Simulation summary

formula	symmetry	theory	remark	volume [Å³/atom]
GaAlP2	C2/m	PET-OMAD-S+D3(BJ) (machine-learned potential)	-	19.9
Ti2Al3	P4/m	EAM (force field)	-	16.6
orthorhombic Ca3Mn2CoRu3P6	F222, #22	PET-OMat-S (machine-learned potential)	-	15.6
cubic Ca4CdAg3	Im-3m, #229	r2SCAN	-	25.7
monoclinic Mg2Cd2HgSeTe4	C2, #5	PBEsol	-	32.5
Ag5RhCo6Al4	Fmm2	r2SCAN	doubtful: it relaxed to a cell whose proportions differ from the given one's by over 8%	13.8
orthorhombic Ti4AlN2O	Amm2, #38	MACE-MPA-0 (machine-learned potential)	-	11.3
Pd6ZnSi	I4/mmm	PBEsol	-	14.0
orthorhombic Ag2GeSSe2	Cmc21, #36	r2SCAN+rVV10	-	23.9
monoclinic Mg2GeSiO6	P21/c, #14	HSE06	-	8.6
tetragonal MgZn5B2N6	I4/mmm, #139	PBEsol	-	10.3
cubic NbMnIrAl	F-43m, #216	PBEsol	-	13.9